Calculated properties

r2SCAN with HSE06 band edges predicts that a Ti₅Si₃/BeTe(110) stack (remark: this method failed a lab check: a barrier's change between two contacts on one III–V crystal; this method failed a lab check: a barrier's change between two nitrides or other such compounds on Si or Ge) has a barrier height ΦBn of 1.34 eV and a barrier height ΦBp of 1.06 eV.